La4C2S (No. 12) by r2SCAN+rVV10 => net magnetic moment μ 0.0 μ_B/atom
Rh-Pt-Au compound RhPt2Au (No. 166) by r²SCAN => EFG Vzz (Rh) 0.75 ×10²¹ V/m², EFG Vzz (Pt) 2.61 ×10²¹ V/m², (Vxx − Vyy)/Vzz at the Pt site 0.00, EFG Vzz (Au) 1.82 ×10²¹ V/m², (Vxx − Vyy)/Vzz at the Au site 0.00
Sc-Fe-In compound ScFe2In (No. 51) by r2SCAN + SOC => magnetic anisotropy energy density 0.89 MJ/m³, magnetic anisotropy energy (MAE) 0.19 meV per magnetic atom
calcium zinc silicide (CaZnSi) (No. 194), p-type conduction by HSE06 + SOC => Seebeck coefficient α for a doping density of 1e+20/cm³ at 900 K 7 uV/K
Bi4GeTe7 (P-3m1) by r2SCAN + SOC (remark: The undoped crystal's own electrons and holes change the coefficient by 10 μV/K or more up to 10¹⁹ per cm³ at 300 K, up to 10²⁰ at 600 K and up to 10²⁰ at 900 K, and the second set's often at heavier doping and lower temperature too. Those values hang on the gap, and on giving electrons and holes the same relaxation time. r2SCAN can close a real gap. HSE06 gives these bands a gap of 0.01 eV) => a-axis Seebeck coefficient αa (undoped, T = 300 K) -6 uV/K, a-axis Seebeck coefficient αa (undoped, T = 600 K) 6 uV/K, a-axis Seebeck coefficient αa (undoped, T = 900 K) -16 uV/K, Seebeck tensor component Scc at 300 K without doping 229 uV/K, Seebeck tensor component Scc at 600 K without doping 274 uV/K
SrLa2C (P-3m1) by r²SCAN => EFG Vzz (Sr) -4.35 ×10²¹ V/m², Sr quadrupolar coupling magnitude 32.1 MHz, highest Sr NQR frequency 5.34 MHz, EFG Vzz (La) -4.18 ×10²¹ V/m²
C18H16 (No. 14) by r2SCAN+rVV10 shifted to the HSE06 gap => ideal solar cell efficiency η (thickness L = 0.5 μm, direct absorption) 10.0 %
a-As–Sb–Se–S (16 at.% As, 16 at.% Sb, 15 at.% Se and 53 at.% S) by r2SCAN+rVV10 => average coordination number 2.345, energy of formation ΔEf -0.085 eV atom⁻¹